Computed values

DFT (r2SCAN) gives ZrPtGe (F-43m) a heat of formation of -1.13 eV atom⁻¹.
r²SCAN+rVV10 gives TiCu3P2 (P2/m) a volume of 13.7 Å3/atom.